Simulation summary

Calculations on Pt4Ta in I4/m with PET-MAD-S 1.6 (machine-learned potential) yield a single-crystal elastic constant C44 of 115.1 GPa, a Poisson's ratio ν_H in the Hill approximation of 0.315, a longitudinal wave velocity of the polycrystalline aggregate of 4.018 km s⁻¹, a v_t (polycrystal) of 2.089 km s⁻¹ and a Debye characteristic temperature from elastic data of 278.2 K.
Calculations on Cl6PtTl2 in Fm-3m with TM yield a calculated band-gap energy of 1.9 eV.
Calculations on a neutral tantalum vacancy (site 1 of 3) in Nb9Ta7 in Pm-3m (cell size N_atoms = 32) with DFT-r2SCAN yield an average outward displacement of the defect's nearest neighbors of -0.183 Å and a maximum host-atom displacement Δr_max of 0.183 Å.
Calculations on the (010) facet of CFeGe2MnSc2 in Cm (5.5 Å thick film) with BLYP yield an E_vac − E_F of 3.4 eV.
Calculations on the (010) facet of BiCa2O6Sc in P21/c (5.8 Å thick film) with MS1 yield a VBM depth below vacuum of 5.7 eV.
Calculations on InGaWO6 in P-421m with mBEEF yield an electron effective mass m* of 0.64 m_0.
Calculations on AlB16Ga7 in P6/mmm with DFT-PBEsol yield a cell volume per atom of 9 Å3/atom.
With DFT-r2SCAN, we obtain for the (10-10) facet of SiZr2 in P-62m (12.7 Å thick film) an E_vac − E_F of 3.6 eV.